- CsRbTlCl5 (Imm2): PET-MAD-S 1.6 (machine-learned potential) energy of mixing from Cs2TlCl5 and Rb2TlCl5 in the I4mm structure 2.558 meV/atom